Calculated properties

PET-OMat-S+D3(BJ) (machine-learned potential) run on BaCu2PCl (space group I4mm) (remark: without LO-TO splitting) finished: highest Γ-point phonon frequency = 395 cm^-1
PBEsol run on GeSiC (space group Imm2), -1% biaxial strain in the (001) plane finished: lattice constant a = 3.335 Å, lattice constant b = 3.385 Å, unit-cell edge length c = 14.87 Å, mass per unit volume = 4.460 g/cm^3, mean NN distance = 2.032 Å, minimum distance from C to its nearest neighbors = 1.954 Å
rev-vdW-DF2 run on Sn2Ge2SeTe3, sheet, -0.8% biaxial strain in its plane (remark: doubtful: the gap is so narrow that the bands may be inverted) finished: m_e* = 0.14 mₑ
PBEsol run on MgCoO₂ (space group R-3m), at 8 GPa finished: volumetric strain = -3.896 %